Simulation summary

formula, symmetry, measured, functional, remark, ΔE_f [eV per atom]
Mg2Hg2SSe3, P3m1, -, PET-OMAD-S (machine-learned potential), -, -0.71
Ti3Co2In3, P-62m, -, GGA-PBEsol, -, -0.30
MgTaIr2, P4/mmm, -, r²SCAN, -, -0.61
Ga2AlN2P, Cm, -, HSE, -, -0.60
Hf2V2N3, Imm2, -, OFR2, doubtful: it includes the strain energy of another functional's geometry, -1.38
Cd2MgSeTe2, Imm2, -, r²SCAN, -, -0.81
La2ScAlO6, P-6m2, -, r²SCAN, -, -3.13
PdCuAl2, P4/mmm, -, PET-OMAD-S (machine-learned potential), -, -0.55
TeO2, P4_2/mbc, TeO2 (P41212): formation enthalpy -322.6 kJ/mol (298 K), r2SCAN+D4, -, -1.06
In2AlBAs4, Amm2, -, PET-OMat-S (machine-learned potential), -, -0.05
Ru3IrNi2, P3m1, -, PET-OMat-S (machine-learned potential), -, 0.05
SrIr2As2, I4/mmm, -, TPSS, -, -0.59
ZrCuSn, P6_3mc, -, r²SCAN, -, -0.43
Al3PO7, R3m, -, r2SCAN+D4, -, -3.09
ScZn2Ge, P4/mmm, -, SCAN+rVV10, -, -0.48
Zr2InC, R3m, -, PET-MAD-S 1.6 (machine-learned potential), -, -0.84
Ti3NbMoAl3, P4mm, -, rMS-RPBEl, doubtful: it includes the strain energy of another functional's geometry, -0.21
TiPdAu, I4mm, -, DFT-LDA, -, -0.65
In2SbAs, P-4m2, -, r²SCAN, -, -0.29
Sn2PbO6, Cm, -, HSE, -, -1.31
Sr2MnCdO2Se2, Cm, -, r²SCAN, -, -1.99
Au2Ag2In3Sn5, Fmm2, -, WC, -, -0.06
ScTiAl6, P-6m2, -, optB86b-vdW, -, -0.37
cubic TiS2, -, "TiS2 (A (low-temperature solid), P-3m1): formation enthalpy -407.1 kJ/mol (298 K)", SCAN, doubtful: it includes the strain energy of another functional's geometry, -1.50
CaGa2O4, Cmcm, -, r2SCAN+D3(BJ)-ATM, -, -2.45
HfRuRhGa, F-43m, -, PET-OMat-S (machine-learned potential), -, -0.80
VCu2Zn, P4/mmm, -, vdW-DF-cx, doubtful: it includes the strain energy of another functional's geometry, -0.02
RuRh3Al4, P4/mmm, -, r²SCAN, -, -1.09
CsO, Cmce, Cs2O2 (Immm): formation enthalpy -497.87 kJ/mol (298.15 K), MACE-MPA-0 (machine-learned potential), -, -1.12
CsRbCd2As2, P-3m1, -, GGA-PBEsol, -, -0.37
PdAuCuSn2, P3m1, -, BEEF-vdW, -, -0.17
Ti2HfC, P63/mmc, -, GGA-PBEsol, -, -0.49